Simulation summary

| compound | symmetry | functional | result |
|---|---|---|---|
| LaNi2Si3 | I4/mmm | r2SCAN meta-GGA | average La Bader charge 1.49 e; average Ni Bader charge -0.64 e; average Si Bader charge -0.07 e |
| Rb2SrPaS4 | P2/m | r2SCAN+rVV10 | net spin moment 0.12 Bohr magnetons per atom |
| Y6SnTe5 | C2/m | r2SCAN+rVV10 | EFG V_zz (Sn) -0.19 ×10²¹ V/m²; EFG asymmetry parameter η at the Sn site 0.50 |
| CoIrBi6 | C2/m | r2SCAN+rVV10 | electronic density of states at the Fermi level N(E_F) 0.045 per eV per atom |